- spinel MgY2S4, hole-type charge carriers: r²SCAN + spin-orbit coupling thermopower S with 1e+18 carriers/cm³ at 900 K 767 μV/K, thermopower S with 1e+19 carriers/cm³ at 900 K 569 μV/K, thermopower S with 1e+20 carriers/cm³ at 900 K 372 μV/K, thermopower S with 1e+21 carriers/cm³ at 900 K 185 μV/K
- CaY2Se4 (space group Imma): r²SCAN+rVV10 root-mean-square displacement of Ca along one axis at 0 K 0.052 Å, root-mean-square displacement of Y along one axis at 0 K 0.040 Å, root-mean-square displacement of Se along one axis at 0 K 0.043 Å
- La2OSe2 (space group Pnma): r²SCAN+rVV10 cV(298 K) 0.258 J/g·K
- ordered Mg0.5Hg0.5S (space group P-4m2): r2SCAN cV(298 K) 0.314 J/g·K
- Mn3CoMgO8 (space group C2/m): r²SCAN+U (remark: has imaginary modes) phonon ω_min (imaginary modes negative) -155 cm⁻¹, highest lattice vibrational frequency 675 cm⁻¹, highest LO phonon frequency at Γ 656 cm⁻¹
- rock-salt GaTe (space group Fm-3m), at 300 K: r2SCAN percentage ratio of third-order to harmonic forces under classical thermal sampling 29, Γ_4ph as a percentage of Γ_total for heat-carrying phonons 31, percentage of lattice thermal conductivity from wave-like tunnelling 5
- Rh3TmC (space group Pm-3m): r²SCAN + spin-orbit coupling (remark: The undoped crystal's own electrons and holes change the coefficient by 10 μV/K or more up to 10²⁰ per cm³ at 300 K, up to 10²¹ at 600 K and up to 10²¹ at 900 K, and the second set's often at heavier doping and lower temperature too. Those values, of which some even have their sign reversed, hang on the overlap, and on giving electrons and holes the same relaxation time. r2SCAN can close a real gap. In the DFT code and without spin-orbit coupling, HSE06 gives these bands no gap) 300 K intrinsic carrier concentration 4.8e+20 cm^-3, 600 K intrinsic carrier concentration 5.3e+20 cm^-3, 900 K intrinsic carrier concentration 7e+20 cm^-3
- CsCl-type AgF, n-type conduction: HSE06 + spin-orbit coupling thermopower S with 1e+18 carriers/cm³ at 600 K -451 μV/K, thermopower S with 1e+19 carriers/cm³ at 600 K -257 μV/K, thermopower S with 1e+20 carriers/cm³ at 600 K -94 μV/K
- TaBiO4 (space group I41/a): r2SCAN mean LO phonon frequency ωLO 55 meV
- NaZnSiO4H (space group P212121): r2SCAN square of the largest thickness-shear coupling factor k 1.0 %, largest thin-film piezoelectric coefficient e31,f 0.23 C m⁻², (e31,f²/ε)_max 0.8 GPa
- Ca4As2Se (space group Fd-3m): HSE06 ion-clamped dielectric constant 4.99, index of refraction (n) 2.23, birefringence Δn 0.000, sub-bandgap reflectance 0.146, electronic polarisability 30.9 Å³ per formula unit
- Na2AlSi3O8(OH) (space group P-1), at 300 K: r2SCAN phononic part of the thermal conductivity 2.1 W m⁻¹ K⁻¹, isotopically pure lattice thermal conductivity 2.1 W m⁻¹ K⁻¹, lattice thermal conductivity at a grain size of 100 nm 1.9 W m⁻¹ K⁻¹, thermal diffusivity of the lattice 1.0 mm²/s, heat capacity at constant volume (Cv) 2.09 MJ/(m³ K), anharmonic phonon linewidth as a percentage of phonon frequency (weighted by heat capacity) 3.3